Calculated properties

With PBEsol, we obtain for Pt$_{2}$Ni$_{3}$Pb$_{4}$ in P3m1 (under 6 GPa) a calculated band gap of 0.00 eV.

With rVV10, we obtain for HfVSe$_{3}$Te in Pm (same cell size and shape as HfTaSe$_{3}$Te) a calculated band gap of 0.00 eV.

With HSE06, we obtain for Sr$_{4}$Bi$_{3}$SbO$_{14}$ in C2/m a calculated band gap of 1.62 eV.

With LAK, we obtain for C$_{2}$H$_{4}$N$_{2}$Te$_{2}$ in P2$_{1}$/c a calculated band gap of 1.23 eV.